| formula | case | theory | remark | Zn 2p3/2 binding energy (referenced to the vacuum level of the adsorbate-free surface, calibrated to one measured line) [eV] |
|---|---|---|---|---|
| hydroxylated wurtzite ZnO(10-10), with 3.0 terminal OH, 3.0 bridging OH and 3.0 H2O per nm² | surface Zn atom (bonded to 3 O, and to Cl of the adsorbate; 1.6 Å below the adsorbate-free surface's top heavy atom) beside reacted MoO2Cl2 (split into ClHMoO3 (with OH from the slab, with no bond to the surface) and Cl (on Zn)), coverage 0.75 per nm² | r2SCAN ΔSCF on r2SCAN+rVV10 geometries | its lab check passed, but had no case like this; its calibration, in a metal, may not carry over; other products may be lower | 1026.27 |